DFT results

CdHgZnS3 (P21), (100) surface, 12.0 Å film | HSE06 | EA: 4.1 eV
Ga2Si2O7 (C2/m), (110) surface, 4.8 Å film | r2SCAN | EA: 4.4 eV
Sr2MgRhO6 (#87), (1 0 0)-oriented surface, 5.5 Å film | PBEsol (remark: not the ground state) | EA: 5.7 eV
Sc2Ga3AlN6 (#12), (1 0 0)-oriented surface, 9.1 Å film | r²SCAN+SOC | EA: 2.8 eV